DFT results

Compound, Space group, Case, Theory, Remark, Result
V9W4, No. 166, -, HISS, -, density of states within about 0.4 eV of the Fermi level 0.408 states/eV per atom
CoPtNi2Al2, No. 99, -, DFT-PBEsol, without LO-TO splitting, top optical phonon 338 cm-1
RbKI2O6, No. 6, "neutral H_i, 30-atom host supercell, chemical potentials taken from the elemental phases", r2SCAN+D3(BJ)-ATM, -, defect formation energy 2.40 eV
HfTi2Mo9, No. 71, -, DFT (r2SCAN), -, density 9.841 g/cm³; mean distance to the nearest neighbour 2.696 Å; lattice constant a 4.456 Å; lattice constant b 9.026 Å; lattice constant c 9.547 Å; mean distance from Ti to its 14 nearest neighbours 2.924 Å
ZrTeSe, No. 8, -, DFT-PBEsol, -, volume 23.3 Å³/atom
Ca3Ir2Si4, C2/m, "Ta substituting for Ca (8-fold site), 1 in 9", hybrid DFT (HSE06), -, density of states within about 0.4 eV of the Fermi level 0.316 states/eV per atom
AgZn2Ga(11-20), No. 160, film 8.7 angstroms in thickness, optB86b-vdW, -, calculated band gap 0.00 eV
YPt2Cu, No. 139, -, DFT (r2SCAN), -, density of states within about 0.2 eV of the Fermi level 0.300 states/eV per atom; mean Fermi velocity 7.012 10⁵ m/s